[r2SCAN] amorphous InGaZnO4 of low density (5.53 g/cm³), In atom (neighbours O at 2.07, 2.09, 2.16, 2.17 and 2.21 Å; nearest metal Ga at 3.00 Å; 5.84 Å from the defect) at an O vacancy holding one H (charge 0; as H on metal; the missing O was bonded to 1 In, 1 Ga and 1 Zn; nearest metals Ga at 1.7 Å, Zn at 2.2 Å, In at 2.6 Å, Zn at 3.1 Å and Zn at 3.5 Å) (remark: a learned potential made the glass; this form is never the stable one in HSE06): Ns↑ − Ns↓ in the atom's PAW sphere = 0.006 electrons, p-electron spin moment of the atom within its PAW sphere = 0.003 electrons, d-orbital spin population in the atom's PAW sphere = 0.001 electrons